RPA@r²SCAN gives Mg2O3Sr [Immm, #71] a heat of formation of -3.0 eV atom⁻¹. HISS predicts that MoNa2O2Se2 [C2/c, #15] (remark: doubtful: it relaxed to a cell whose proportions differ from the given one's by over 8%) has a lowest Γ-point phonon frequency excluding acoustic modes (imaginary reported as negative) of 37.02 cm^-1.